Computed values

With r2SCAN, we obtain for a crystal of ZnO grown under hydrogen at 10^0 bar, anion share 1 and a temperature of 1000 °C, with lithium doping of 10^15.4 per cm³ (remark: hydrogen from H2 or its compound with the anion, whichever gives it the lower chemical potential) a Fermi level at 300 K of 0.265 eV, a log10 of the solubility limit in cm⁻³ of 20.86 and a dopant supersaturation of -2.00 eV.